With LDA on r2SCAN+rVV10 geometries, we obtain for a slab model of the monoclinic HfO2 (001) surface (P21/c, free-standing, 6 cation layers) (2×1, no adsorbates, 2 Lu_Hf + 1 V_O / 53 Å², dopants in the outermost cation layer) (remark: the same calculation in r2SCAN+rVV10 missed its lab check) a segregation energy per Lu atom from the film center, negative if favored of -1.031 eV per Lu.

Calculations on a slab model of the tetragonal ZrO2 (101) surface (P42/nmc, free-standing, 6 cation layers) (indexed to lattice parameters 3.6, 3.6 and 5.2 Å, clean slab, each 45 Å² surface cell containing 1 O vacancy and 2 Lu on outermost-layer Zr sites) with LDA on r2SCAN+rVV10 geometries (remark: the same calculation in r2SCAN+rVV10 missed its lab check; the doped film is only metastable with the dopants in the middle) yield a segregation energy per Lu atom from the film center, negative if favored of -0.324 eV per Lu.